Calculated properties

Formula & Space group & System & Method & Remark & Result \\
\hline
β-diniobium nitride & - & - & DFT (LDA) & - & density of states N(E) averaged over approximately EF ± 0.4 eV 0.425 states/eV per atom \\
Al6N2P2SbAs & P1 & - & DFT-r2SCAN & - & density of states N(E) averaged over approximately EF ± 0.4 eV 0.048 states/eV per atom \\
Nb3V2Zn & Cmmm & - & DFT-HSE06 & doubtful: it relaxed to a cell whose proportions differ from the given one's by over 8% & density of states N(E) averaged over approximately EF ± 0.4 eV 0.746 states/eV per atom; highest zone-center phonon frequency of the computed cell 278.6 1/cm; E_mix (ref. V5Zn and Nb5Zn, both Cmmm) 19.56 meV atom⁻¹ \\
Ba3LaO4 & C2/m & - & DFT-PBEsol & - & density of states N(E) averaged over approximately EF ± 0.4 eV 0.226 states/eV per atom \\
PtTiNb2S8 & P3m1 & - & DFT (LDA) & - & density of states N(E) averaged over approximately EF ± 0.4 eV 0.383 states/eV per atom \\
Ti2Co3NiAl6 & I4mm & at 1.5 GPa & DFT-PBEsol & - & density of states N(E) averaged over approximately EF ± 0.4 eV 0.630 states/eV per atom \\
Nb4Rh4Sn3Sb & P-43m & -1% biaxial strain in the (111) plane & TM & - & density of states N(E) averaged over approximately EF ± 0.4 eV 0.858 states/eV per atom \\
hcp Cd & P63/mmc & - & DFT-HSE06 & doubtful: the k-mesh, or the interpolation on it, may be too coarse & density of states N(E) averaged over approximately EF ± 0.4 eV 0.254 states/eV per atom \\
BaSr4Mg & P4/mmm & - & HSE03 & - & density of states N(E) averaged over approximately EF ± 0.4 eV 1.142 states/eV per atom \\
SiSn & I2_13 & - & rev-vdW-DF2 & - & density of states N(E) averaged over approximately EF ± 0.4 eV 0.399 states/eV per atom \\
MgSc3Co2 & P4/mmm & - & optB88-vdW & - & density of states N(E) averaged over approximately EF ± 0.4 eV 0.682 states/eV per atom; spin polarisation in the vicinity of the Fermi level 12.26 %; largest atomic spin magnetic moment 0.630 Bohr magnetons \\
Ga2AlAs3 & F222 & - & DFT-PBEsol & - & density of states N(E) averaged over approximately EF ± 0.4 eV 0.347 states/eV per atom; highest zone-center phonon frequency of the computed cell 289.8 1/cm \\
Ti2Bi5Se12 & C2/m & - & DFT (LDA) & - & density of states N(E) averaged over approximately EF ± 0.4 eV 0.333 states/eV per atom \\
Zr2NiAl8 & P4/mmm & - & DFT-r2SCAN & - & density of states N(E) averaged over approximately EF ± 0.4 eV 0.356 states/eV per atom \\
La2Sc4In3Ga3 & I4/mmm & - & vdW-DF-cx & - & density of states N(E) averaged over approximately EF ± 0.4 eV 0.720 states/eV per atom \\
Mn2PtNi9 & P-3m1 & - & PBEsol+SOC & - & density of states N(E) averaged over approximately EF ± 0.4 eV 1.289 states/eV per atom; largest atomic spin magnetic moment 3.337 Bohr magnetons; largest single-atom μ_orb (magnitude) 0.113 Bohr magnetons \\